Relaxed structures from a DFT study of interstitial C near the interface of Al2O3 on 4H-SiC(0001)

They can include metastable forms and reference structures, such as a clean host or a free molecule. Learned potentials proposed many of the starting structures, and made any amorphous part.

A periodic cell (Al50C76H4O81Si75, charge -1, net moment 1 μB), relaxed in r2SCAN:
286
Lattice="11.0974 0 0 -0.4268 11.0892 0 0.2194 0.2714 24.2736" pbc="T T T"
C 8.191 0.771 0.12
C 6.542 6.631 0.129
C 5.603 9.598 0.149
C 10.345 3.054 0.23
C 7.34 3.712 0.207
C 0.462 8.165 0.219
C 0.08 0.075 0.289
C 5.193 1.472 0.307
Si 4.727 6.135 0.254
C 8.701 8.886 0.25
C 2.599 10.438 0.257
C 2.247 2.354 0.397
C 1.322 5.207 0.389
C 9.477 5.943 0.442
Si 6.495 0.228 0.799
Si 8.625 2.494 0.794
Si 5.62 3.243 0.788
Si 6.898 8.361 0.762
Si 3.936 9.124 0.818
Si 9.019 10.657 0.847
Si 0.493 1.83 0.897
Si 7.732 5.416 0.892
Si 1.777 6.967 0.851
Si 0.885 9.862 0.877
Si 3.501 1.049 0.963
Si 2.761 4.134 1.034
Si 9.932 7.665 0.994
Si 10.738 4.711 1.067
C 4.119 5.972 1.865
C 6.47 0.257 2.721
C 8.599 2.487 2.731
C 5.591 3.253 2.734
C 6.902 8.401 2.704
C 3.892 9.124 2.731
C 3.477 1.011 2.817
C 0.482 1.76 2.79
C 7.731 5.435 2.792
C 1.731 6.947 2.792
C 9.872 7.674 2.849
C 0.919 9.891 2.775
C 9.025 10.632 2.752
C 2.604 3.938 2.897
C 10.727 4.704 2.899
C 4.773 6.19 3.137
Si 1.758 0.522 3.416
Si 9.866 1.265 3.396
Si 6.881 1.998 3.354
Si 3.908 2.749 3.45
Si 9.004 4.204 3.434
Si 3.015 5.697 3.447
Si 8.151 7.169 3.411
Si 5.205 7.939 3.445
Si 2.186 8.641 3.414
Si 10.303 9.406 3.418
Si 7.32 10.124 3.37
Si 4.337 10.851 3.385
Si 0.913 3.457 3.48
Si 6.056 4.933 3.486
Si 0.057 6.453 3.47
C 1.758 0.521 5.313
C 9.864 1.264 5.303
C 6.877 1.993 5.277
C 3.904 2.742 5.341
C 9.004 4.213 5.329
C 8.148 7.177 5.316
C 5.182 7.943 5.342
C 2.191 8.65 5.32
C 10.299 9.406 5.312
C 7.311 10.125 5.283
C 4.32 10.865 5.292
C 0.897 3.466 5.36
C 6.041 4.94 5.368
C 2.985 5.69 5.383
C 0.043 6.441 5.353
Si 6.455 0.266 5.91
Si 3.47 1.013 5.931
Si 0.474 1.746 5.947
Si 8.575 2.489 5.93
Si 4.724 6.188 5.93
Si 9.859 7.678 5.939
Si 0.912 9.883 5.938
Si 9.01 10.63 5.924
Si 5.613 3.224 5.955
Si 2.605 3.974 5.969
Si 10.716 4.708 5.958
Si 7.734 5.451 5.96
Si 1.75 6.926 5.976
Si 6.88 8.414 5.952
Si 3.893 9.152 5.951
C 6.443 0.267 7.807
C 3.465 1.013 7.824
C 0.479 1.747 7.837
C 8.571 2.493 7.827
C 5.611 3.235 7.84
C 10.718 4.711 7.846
C 7.744 5.464 7.84
C 4.746 6.197 7.838
C 9.864 7.685 7.824
C 6.877 8.412 7.84
C 3.885 9.153 7.847
C 0.908 9.88 7.831
C 9.005 10.632 7.816
C 2.614 3.964 7.857
C 1.752 6.933 7.863
Si 8.138 0.763 8.447
Si 5.175 1.509 8.444
Si 10.721 11.107 8.448
Si 2.192 2.244 8.467
Si 10.284 2.977 8.45
Si 7.313 3.752 8.473
Si 4.326 4.469 8.461
Si 1.332 5.199 8.476
Si 9.444 5.966 8.466
Si 6.457 6.682 8.477
Si 3.464 7.424 8.476
Si 0.472 8.157 8.473
Si 8.579 8.909 8.461
Si 5.595 9.637 8.478
Si 2.608 10.388 8.472
C 8.115 0.761 10.347
C 5.174 1.527 10.319
C 10.269 2.968 10.337
C 9.46 5.985 10.338
C 8.573 8.919 10.342
C 10.723 11.097 10.335
C 2.195 2.255 10.382
C 7.321 3.776 10.39
C 4.327 4.466 10.36
C 1.331 5.186 10.382
C 6.466 6.679 10.371
C 3.455 7.422 10.38
C 0.48 8.147 10.371
C 5.583 9.632 10.389
C 2.606 10.403 10.381
Si 0.471 1.74 10.921
Si 8.55 2.482 10.91
Si 5.619 3.246 10.94
Si 8.993 10.639 10.925
Si 6.402 0.272 10.999
Si 3.486 1.045 10.98
Si 2.622 3.982 10.965
Si 10.696 4.711 10.957
Si 4.762 6.196 10.972
Si 1.75 6.901 10.986
Si 9.858 7.706 10.985
Si 6.872 8.402 11.018
Si 3.873 9.144 10.981
Si 0.902 9.867 10.969
Si 7.791 5.519 11.053
H 0.492 1.691 12.396
O 10.604 4.67 12.541
H 4.724 6.168 12.466
O 6.175 0.321 12.63
O 8.423 2.428 12.572
O 5.604 3.187 12.614
O 2.765 4.007 12.649
O 9.75 7.89 12.64
O 6.911 8.265 12.618
O 3.741 9.24 12.639
O 0.88 9.683 12.618
O 9.067 10.734 12.56
O 3.63 1.141 12.66
O 8.029 5.672 12.69
O 1.83 6.86 12.654
Al 4.243 10.82 13.493
Al 3.999 2.906 13.582
Al 8.127 7.432 13.577
Al 9.559 1.075 13.748
Al 9.343 4.158 13.658
Al 2.006 8.497 13.693
Al 10.168 9.453 13.705
Al 6.904 2.381 13.771
Al 2.548 5.448 13.931
O 10.312 2.655 14.131
O 10.486 11.152 14.409
O 7.958 1.046 14.614
O 7.736 3.788 14.605
O 8.699 8.923 14.626
O 2.709 10.164 14.619
O 5.135 1.965 14.655
O 3.933 4.423 14.733
O 2.873 7.114 14.743
O 0.467 8.773 14.795
O 2.034 1.731 14.867
Al 1.1 11.101 14.872
Al 0.694 2.848 15.043
O 1.259 4.592 14.963
O 9.758 5.279 15.041
O 5.151 10.467 15.146
O 7.603 6.84 15.243
Al 7.927 5.161 15.737
Al 6.678 11.2 15.78
Al 0.128 5.534 15.98
Al 3.824 9.634 16.085
Al 8.131 8.407 16.226
Al 4.736 1.409 16.267
Al 4.44 4.435 16.419
Al 2.842 7.193 16.502
O 10.94 2.437 16.616
O 0.977 6.922 16.645
Al 0.365 8.647 16.621
O 0.587 10.722 16.611
O 6.232 4.415 16.758
O 4.534 8.016 16.82
O 6.398 1.404 16.897
O 2.322 8.916 16.894
O 7.372 10.04 16.889
O 3.467 11.146 17.034
O 4.048 2.818 17.131
O 9.688 8.472 17.153
O 8.893 5.107 17.305
O 3.25 5.564 17.274
Al 0.217 0.994 17.544
O 0.339 4.736 17.632
Al 6.836 2.974 17.698
Al 10.023 3.612 17.743
O 7.28 7.469 17.714
Al 1.903 10.504 17.869
O 8.518 2.664 18.075
Al 5.615 7.798 18.221
O 1.829 1.179 18.343
Al 8.658 6.527 18.349
Al 1.867 5.205 18.414
O 9.638 11.266 18.514
Al 3.278 2.167 18.581
O 0.568 9.104 18.579
Al 7.116 10.345 18.669
O 5.528 9.528 18.836
Al 9.889 9.122 18.984
O 10.617 2.653 19.216
O 2.372 3.601 19.205
O 4.631 1.222 19.393
Al 9.137 1.499 19.391
O 6.156 3.487 19.358
O 9.847 7.27 19.413
O 2.611 10.159 19.429
O 7.369 0.841 19.538
O 5.367 6.487 19.527
O 8.165 9.316 19.589
Al 4.287 10.508 19.616
O 8.156 5.526 19.735
O 1.657 6.465 19.679
Al 1.75 8.416 19.773
Al 6.488 5.148 19.935
Al 0.997 2.862 20.095
Al 5.906 2.053 20.436
O 3.431 8.208 20.372
Al 9.451 6.289 20.903
O 10.187 9.776 20.874
O 1.476 1.38 21.009
Al 4.363 6.966 21.064
O 9.6 1.215 21.197
O 0.677 4.191 21.186
Al 1.496 5.824 21.437
O 1.33 9.037 21.446
Al 8.542 9.217 21.388
O 4.542 10.377 21.38
Al 11.125 0.298 21.483
O 4.343 2.505 21.528
O 3.394 5.491 21.546
O 8.304 7.434 21.636
O 11.017 6.825 21.749
O 7.174 2.348 21.789
O 6.502 5.171 21.751
O 5.715 7.899 21.852
Al 2.991 9.441 21.863
O 9.261 4.694 22.008
O 7.288 10.38 21.95
Al 2.913 1.432 22.122
Al 8.251 0.967 22.384
Al 3.858 4.001 22.506
Al 7.66 3.969 22.516
Al 6.934 6.811 22.491
Al 5.762 9.627 22.452
Al 0.039 8.477 22.57
Al 10.856 4.204 22.75
O 3.371 8.075 22.857
O 2.729 10.951 22.983
O 0.4 0.356 23.13
O 9.405 9.131 23.093
O 2.543 2.799 23.165
O 1.255 5.248 23.226
H 5.371 1.736 23.486
H 9.743 6.262 23.627
C 4.558 4.583 24.198
C 3.64 7.757 24.238

A periodic cell (Al50C76H4O81Si75), relaxed in r2SCAN:
286
Lattice="11.0974 0 0 -0.4268 11.0892 0 0.2194 0.2714 24.2736" pbc="T T T"
C 8.134 0.766 0.121
C 10.316 3.048 0.214
C 7.25 3.705 0.227
C 6.474 6.624 0.21
C 0.423 8.184 0.205
C 5.566 9.589 0.204
C 0.063 0.073 0.304
C 4.266 4.398 0.284
C 3.426 7.459 0.299
C 8.662 8.9 0.267
C 2.562 10.422 0.316
C 5.141 1.483 0.379
C 2.16 2.284 0.425
C 1.268 5.215 0.379
C 9.425 5.943 0.413
Si 6.456 0.221 0.836
Si 8.579 2.502 0.754
Si 4.771 6.195 0.843
Si 6.881 8.373 0.8
Si 8.98 10.662 0.846
Si 7.705 5.409 0.898
Si 1.685 6.986 0.87
Si 3.907 9.169 0.932
Si 0.854 9.854 0.916
Si 3.454 1.03 1.015
Si 0.414 1.82 0.956
Si 5.623 3.212 0.99
Si 2.558 4.029 1.027
Si 10.671 4.71 1.034
Si 9.892 7.664 0.971
C 8.577 2.496 2.723
C 4.726 6.194 2.746
C 6.892 8.407 2.726
C 6.45 0.266 2.753
C 0.458 1.775 2.828
C 5.579 3.229 2.842
C 7.71 5.439 2.794
C 1.734 6.94 2.783
C 9.862 7.677 2.837
C 3.875 9.173 2.804
C 0.891 9.896 2.801
C 9.009 10.65 2.754
C 3.446 1.024 2.859
C 2.597 3.987 2.87
C 10.701 4.716 2.878
Si 9.838 1.281 3.42
Si 6.89 1.99 3.408
Si 8.98 4.207 3.439
Si 6.011 4.97 3.434
Si 3.024 5.73 3.437
Si 8.146 7.173 3.417
Si 5.175 7.927 3.392
Si 2.168 8.663 3.433
Si 10.276 9.412 3.429
Si 7.304 10.133 3.392
Si 4.324 10.882 3.444
Si 1.73 0.529 3.452
Si 3.879 2.75 3.482
Si 0.882 3.489 3.488
Si 0.041 6.452 3.466
C 1.744 0.536 5.335
C 9.85 1.283 5.319
C 6.873 2.008 5.309
C 8.994 4.226 5.332
C 6.01 4.978 5.322
C 3.033 5.722 5.328
C 0.045 6.455 5.346
C 8.146 7.189 5.314
C 5.167 7.929 5.297
C 2.177 8.668 5.324
C 10.282 9.42 5.318
C 7.3 10.141 5.295
C 4.315 10.888 5.328
C 3.884 2.757 5.354
C 0.897 3.495 5.359
Si 6.451 0.283 5.945
Si 9.854 7.693 5.947
Si 6.871 8.422 5.944
Si 3.888 9.161 5.95
Si 9 10.647 5.943
Si 3.455 1.028 5.961
Si 0.464 1.767 5.962
Si 8.569 2.507 5.959
Si 5.6 3.251 5.954
Si 2.606 3.996 5.971
Si 10.706 4.729 5.966
Si 7.721 5.468 5.952
Si 4.74 6.212 5.957
Si 1.752 6.947 5.966
Si 0.894 9.899 5.953
C 6.444 0.289 7.828
C 3.459 1.037 7.838
C 0.475 1.772 7.841
C 8.566 2.517 7.845
C 5.605 3.263 7.836
C 10.713 4.733 7.846
C 7.73 5.48 7.833
C 4.744 6.217 7.845
C 1.757 6.944 7.847
C 9.859 7.702 7.822
C 6.869 8.43 7.834
C 3.887 9.167 7.841
C 0.903 9.898 7.833
C 9.002 10.655 7.825
C 2.612 3.998 7.851
Si 8.139 0.786 8.47
Si 5.173 1.536 8.459
Si 2.187 2.272 8.477
Si 10.28 3.001 8.462
Si 7.303 3.774 8.493
Si 4.324 4.489 8.48
Si 1.327 5.221 8.486
Si 9.435 5.984 8.469
Si 6.456 6.705 8.489
Si 3.462 7.446 8.485
Si 0.471 8.171 8.47
Si 8.576 8.931 8.467
Si 5.593 9.658 8.491
Si 2.607 10.405 8.475
Si 10.72 11.129 8.457
C 5.174 1.554 10.325
C 10.271 2.995 10.338
C 9.456 6.007 10.336
C 8.578 8.948 10.344
C 10.73 11.122 10.337
C 8.123 0.789 10.366
C 2.196 2.283 10.384
C 7.308 3.8 10.409
C 4.325 4.489 10.376
C 1.331 5.211 10.385
C 6.466 6.707 10.378
C 3.458 7.448 10.382
C 0.486 8.166 10.358
C 5.585 9.66 10.399
C 2.61 10.421 10.373
Si 0.471 1.769 10.925
Si 8.555 2.517 10.924
Si 9.005 10.668 10.947
Si 6.408 0.306 11.007
Si 3.486 1.062 10.978
Si 5.605 3.264 10.996
Si 2.621 4.007 10.99
Si 10.695 4.737 10.961
Si 4.761 6.221 10.983
Si 1.752 6.925 10.994
Si 9.865 7.73 10.982
Si 6.88 8.432 11.024
Si 3.876 9.171 10.995
Si 0.908 9.885 10.962
Si 7.789 5.544 11.066
H 0.484 1.731 12.401
O 10.599 4.688 12.543
H 4.725 6.199 12.476
O 6.199 0.38 12.637
O 3.616 1.131 12.645
O 8.451 2.488 12.583
O 9.784 7.92 12.632
O 6.939 8.311 12.621
O 3.745 9.277 12.649
O 0.896 9.693 12.605
O 9.121 10.78 12.578
O 5.571 3.171 12.66
O 2.748 4.029 12.666
O 8.035 5.705 12.697
O 1.842 6.895 12.654
Al 4.283 10.879 13.532
Al 8.172 7.497 13.573
Al 3.825 2.808 13.704
Al 9.333 4.19 13.662
Al 2.061 8.548 13.684
Al 10.265 9.502 13.711
Al 9.616 1.116 13.774
Al 6.897 2.393 13.758
Al 2.59 5.483 13.938
O 10.326 2.712 14.185
O 10.598 11.226 14.401
O 7.995 1.075 14.597
O 7.731 3.807 14.618
O 8.784 8.975 14.617
O 2.766 10.271 14.62
O 2.153 1.909 14.742
O 5.069 1.886 14.701
O 2.947 7.165 14.711
O 3.891 4.382 14.791
O 0.535 8.815 14.809
O 1.251 4.688 14.936
Al 1.206 11.245 14.888
Al 0.739 2.945 15.038
O 9.73 5.37 15.02
O 5.256 10.4 15.102
O 7.611 6.924 15.226
Al 7.893 5.233 15.696
Al 6.714 11.219 15.754
Al 0.119 5.649 15.913
Al 3.91 9.681 16.066
Al 8.21 8.447 16.207
Al 4.797 1.513 16.402
Al 4.428 4.459 16.471
Al 2.917 7.257 16.467
O 11.115 2.484 16.642
O 1.058 6.967 16.63
Al 0.472 8.7 16.634
O 0.76 10.908 16.638
O 6.238 4.51 16.699
O 4.598 8.067 16.811
O 6.506 1.482 16.867
O 2.384 8.979 16.851
O 7.432 10.063 16.87
O 3.608 11.168 17.042
O 9.777 8.525 17.132
O 3.284 5.651 17.238
O 4.18 2.877 17.341
O 8.789 5.055 17.287
Al 7.008 3.101 17.536
O 0.232 4.888 17.564
Al 0.409 1.107 17.672
Al 10.097 3.631 17.719
O 7.365 7.513 17.704
Al 2.063 10.596 17.871
O 8.636 2.632 18.035
Al 5.686 7.794 18.176
Al 1.808 5.327 18.284
Al 8.695 6.499 18.338
O 2.032 1.265 18.507
O 0.635 9.156 18.591
Al 7.197 10.266 18.63
O 9.831 11.271 18.583
O 5.617 9.484 18.915
Al 3.46 2.33 18.955
O 2.301 3.77 18.984
Al 9.969 9.081 18.96
O 10.744 2.68 19.202
Al 9.302 1.502 19.348
O 6.33 3.462 19.27
O 7.576 0.778 19.439
O 5.412 6.454 19.44
O 9.888 7.259 19.396
O 2.769 10.053 19.361
O 4.878 1.154 19.488
O 1.628 6.575 19.573
O 8.257 9.308 19.59
O 8.193 5.561 19.734
Al 4.383 10.453 19.744
Al 1.828 8.49 19.793
Al 6.561 5.131 19.88
Al 1.225 2.74 20.031
Al 6.353 1.881 20.082
O 3.415 8.124 20.593
O 1.069 1.151 20.914
O 3.141 2.432 20.906
Al 9.519 6.266 20.909
Al 4.47 6.855 20.98
O 10.188 9.629 20.997
O 9.431 1.193 21.234
O 1.072 4.066 21.267
Al 1.498 5.933 21.29
O 3.316 5.539 21.405
Al 8.488 9.137 21.393
O 1.408 9.144 21.496
O 4.527 10.266 21.494
Al 10.431 11.297 21.517
O 6.444 5.212 21.674
O 0.031 6.921 21.722
O 8.354 7.38 21.732
O 6.874 2.193 21.782
O 9.597 4.762 21.836
O 5.767 7.837 21.831
Al 3.062 9.28 22.048
O 7.236 10.318 21.953
Al 3.052 3.851 22.065
Al 2.221 1.095 22.247
Al 8.098 0.935 22.401
Al 6.942 6.746 22.536
Al 0.028 8.558 22.494
Al 5.748 9.528 22.514
Al 6.594 3.754 22.724
Al 10.954 4.135 22.675
O 0.525 0.423 23.116
O 9.365 9.227 23.13
O 2.719 10.851 23.077
O 2.356 2.557 23.224
O 1.375 5.181 23.21
O 3.57 8.009 23.153
C 4.658 4.094 23.255
H 5.263 1.73 23.558
H 9.692 6.194 23.594

A periodic cell (Al50C76H4O81Si75), relaxed in r2SCAN:
286
Lattice="11.0974 0 0 -0.4268 11.0892 0 0.2194 0.2714 24.2736" pbc="T T T"
C 6.636 6.648 0.093
C 8.187 0.853 0.167
C 10.351 3.118 0.236
C 7.35 3.763 0.191
C 0.386 8.284 0.169
C 5.547 9.665 0.228
C 0.029 0.126 0.311
C 5.184 1.488 0.338
C 1.333 5.303 0.347
C 8.609 8.954 0.29
C 2.197 2.353 0.377
C 9.509 6.013 0.41
C 2.546 10.545 0.37
C 3.331 7.692 0.571
Si 6.499 0.287 0.838
Si 8.626 2.563 0.808
Si 5.649 3.231 0.794
Si 6.844 8.399 0.786
Si 0.449 1.868 0.904
Si 2.667 4.093 0.921
Si 7.784 5.47 0.862
Si 1.619 7.109 0.884
Si 0.832 9.95 0.916
Si 8.975 10.718 0.877
Si 3.483 1.131 1.016
Si 10.738 4.786 1.04
Si 9.872 7.75 0.977
Si 3.874 9.353 0.997
C 4.211 6.735 1.211
C 4.587 6.439 2.636
C 8.587 2.584 2.736
C 5.575 3.338 2.706
C 6.847 8.484 2.724
C 6.453 0.364 2.754
C 0.471 1.858 2.793
C 2.612 4.107 2.796
C 7.705 5.537 2.755
C 1.653 7.044 2.799
C 9.832 7.768 2.84
C 0.873 9.985 2.801
C 8.995 10.722 2.775
C 3.448 1.139 2.853
C 10.696 4.801 2.876
C 3.857 9.333 2.856
Si 5.965 5.088 3.291
Si 1.73 0.62 3.435
Si 9.845 1.359 3.408
Si 6.877 2.102 3.365
Si 3.889 2.87 3.424
Si 0.893 3.574 3.446
Si 8.969 4.296 3.426
Si 2.933 5.848 3.423
Si 8.115 7.265 3.403
Si 5.131 8.095 3.418
Si 2.144 8.766 3.437
Si 10.261 9.495 3.435
Si 7.289 10.218 3.391
Si -0.006 6.541 3.478
Si 4.323 11.015 3.461
C 5.971 5.079 5.226
C 1.735 0.614 5.319
C 9.844 1.36 5.305
C 6.854 2.102 5.273
C 3.873 2.849 5.309
C 0.89 3.572 5.326
C 8.976 4.308 5.312
C 3.005 5.809 5.304
C 0.016 6.531 5.349
C 8.124 7.272 5.298
C 5.145 8.022 5.3
C 2.157 8.75 5.326
C 10.268 9.494 5.319
C 7.282 10.222 5.291
C 4.303 10.985 5.335
Si 6.438 0.374 5.928
Si 3.442 1.119 5.939
Si 0.456 1.843 5.94
Si 8.553 2.585 5.929
Si 5.582 3.346 5.902
Si 2.592 4.073 5.941
Si 10.689 4.8 5.947
Si 7.689 5.549 5.906
Si 4.716 6.296 5.92
Si 9.83 7.767 5.941
Si 6.854 8.504 5.934
Si 3.866 9.252 5.945
Si 0.878 9.978 5.946
Si 8.986 10.722 5.931
Si 1.724 7.029 5.956
C 6.43 0.359 7.809
C 3.442 1.107 7.817
C 0.46 1.834 7.821
C 8.549 2.577 7.816
C 5.588 3.335 7.796
C 2.594 4.062 7.825
C 10.694 4.789 7.826
C 7.702 5.542 7.795
C 4.722 6.281 7.809
C 1.735 7.006 7.836
C 9.837 7.762 7.813
C 6.849 8.496 7.816
C 3.868 9.236 7.832
C 0.885 9.962 7.824
C 8.986 10.716 7.814
Si 11.13 0.1 8.445
Si 8.124 0.846 8.448
Si 5.157 1.602 8.426
Si 10.262 3.055 8.437
Si 4.306 4.554 8.446
Si 9.412 6.037 8.444
Si 2.169 2.334 8.453
Si 7.287 3.833 8.456
Si 1.305 5.278 8.468
Si 6.433 6.767 8.456
Si 3.443 7.507 8.462
Si 0.448 8.234 8.458
Si 8.555 8.988 8.45
Si 5.578 9.725 8.47
Si 2.587 10.471 8.46
C 8.107 0.828 10.343
C 5.157 1.6 10.298
C 10.253 3.028 10.31
C 4.31 4.536 10.345
C 9.431 6.04 10.316
C 6.44 6.755 10.338
C 0.459 8.211 10.345
C 8.553 8.983 10.324
C 10.711 11.165 10.327
C 2.179 2.327 10.358
C 7.298 3.839 10.376
C 1.306 5.25 10.373
C 3.437 7.494 10.357
C 5.572 9.711 10.375
C 2.59 10.467 10.358
Si 0.456 1.81 10.909
Si 8.543 2.549 10.898
Si 5.599 3.309 10.94
Si 10.664 4.763 10.945
Si 8.985 10.696 10.916
Si 6.393 0.35 10.983
Si 3.466 1.103 10.951
Si 2.606 4.046 10.956
Si 7.754 5.586 11.033
Si 4.742 6.27 10.956
Si 1.729 6.969 10.969
Si 9.835 7.759 10.957
Si 6.854 8.47 11.008
Si 3.865 9.217 10.964
Si 0.89 9.926 10.963
H 0.488 1.768 12.384
H 4.716 6.24 12.447
O 10.539 4.647 12.524
O 6.194 0.432 12.627
O 3.606 1.167 12.626
O 8.442 2.474 12.561
O 5.586 3.189 12.613
O 2.768 4.022 12.636
O 1.807 6.919 12.622
O 9.726 7.907 12.609
O 6.891 8.333 12.607
O 3.774 9.308 12.613
O 0.883 9.718 12.604
O 9.075 10.744 12.552
O 7.937 5.751 12.657
Al 4.247 10.876 13.511
Al 3.995 2.849 13.566
Al 8.08 7.427 13.553
Al 6.889 2.286 13.715
Al 9.348 4.018 13.655
Al 2.005 8.468 13.672
Al 10.15 9.415 13.686
Al 9.579 0.999 13.797
Al 2.558 5.351 13.972
O 10.332 2.57 14.172
O 10.472 11.073 14.457
O 7.962 0.984 14.601
O 5.083 1.817 14.622
O 7.711 3.715 14.575
O 8.678 8.895 14.618
O 2.718 10.093 14.619
O 2.883 7.008 14.727
O 0.462 8.724 14.735
O 3.925 4.294 14.751
O 2.044 1.599 14.896
Al 1.092 10.976 14.908
O 1.255 4.476 14.959
O 9.744 5.185 14.997
Al 0.724 2.72 15.088
O 7.619 6.792 15.235
O 5.146 10.413 15.157
Al 7.949 5.093 15.687
Al 6.697 11.121 15.773
Al 0.101 5.422 15.952
Al 3.815 9.521 16.076
Al 8.146 8.345 16.223
Al 4.734 1.236 16.259
Al 4.439 4.27 16.434
Al 2.818 7.066 16.494
Al 0.349 8.547 16.54
O 0.928 6.823 16.57
O 0.602 10.549 16.648
O 11.018 2.265 16.666
O 6.22 4.303 16.77
O 4.518 7.928 16.847
O 2.273 8.768 16.808
O 6.405 1.31 16.884
O 7.364 9.959 16.898
O 9.708 8.436 17.137
O 3.483 10.98 17.096
O 4.049 2.637 17.151
O 3.252 5.423 17.237
O 8.913 4.994 17.257
Al 0.29 0.815 17.607
O 0.354 4.62 17.594
Al 6.861 2.871 17.685
Al 10.064 3.481 17.734
O 7.286 7.367 17.715
Al 1.929 10.191 17.955
O 8.549 2.564 18.072
Al 5.636 7.733 18.216
Al 8.662 6.397 18.307
Al 1.901 5.011 18.374
O 1.898 0.848 18.469
Al 3.292 1.929 18.594
O 9.669 11.161 18.577
O 0.568 9.039 18.743
Al 7.121 10.285 18.676
O 5.574 9.415 18.911
Al 9.871 9.023 19.001
O 2.365 3.389 19.148
O 10.664 2.573 19.223
O 6.137 3.373 19.345
O 9.867 7.156 19.326
O 2.863 9.44 19.322
Al 9.189 1.427 19.415
O 7.38 0.802 19.523
O 4.615 0.984 19.51
O 1.797 6.331 19.568
O 5.318 6.434 19.593
O 8.167 9.253 19.587
O 8.177 5.421 19.692
Al 4.293 10.283 19.737
Al 6.52 5.036 19.917
Al 1.63 8.251 20.016
Al 1.013 2.784 20.152
Al 6.013 1.921 20.427
Al 9.558 6.219 20.84
O 1.522 1.288 21.033
Al 4.22 6.491 21.048
O 10.088 9.623 21.016
O 9.716 1.204 21.202
O 0.722 4.169 21.175
O 2.876 7.587 21.343
O 3.348 4.999 21.389
Al 1.604 5.816 21.391
Al 8.249 9.129 21.428
O 0.111 6.963 21.542
O 4.353 9.995 21.502
Al 10.75 11.255 21.493
O 4.454 2.266 21.622
O 1.316 9.374 21.565
O 6.601 5.13 21.698
O 8.528 7.268 21.719
O 6.519 8.477 21.701
O 7.292 2.422 21.753
O 7.24 10.716 21.948
O 9.38 4.676 21.983
Al 2.942 1.267 22.136
Al 2.913 9.163 22.332
Al 8.381 1.115 22.421
Al 6.912 6.918 22.361
Al 10.958 8.605 22.44
Al 3.923 3.762 22.511
Al 7.758 4.023 22.479
Al 5.834 9.838 22.518
O 4.982 6.772 22.586
Al 10.93 4.183 22.731
O 9.215 9.2 23.144
O 2.791 10.884 23.142
O 0.386 0.393 23.159
O 2.549 2.683 23.152
O 1.249 5.327 23.195
H 5.371 1.738 23.519
H 9.739 6.334 23.593
Si 5.183 6.177 24.107
C 4.529 4.492 24.239
